Computed values

| formula | case | method | remark | log10 of the reverse reaction rate per site in s⁻¹ at unit coverages and 300 °C |
|---|---|---|---|---|
| the reaction RuO(cymene)* → RuO* + cymene* on Ru(10-11) | cymene: p-cymene | harmonic transition-state theory on rev-vdW-DF2 | this method missed its lab check on barriers; the barrier may be far too high, as the path may not begin at the reactant's lowest pose | 3.5 |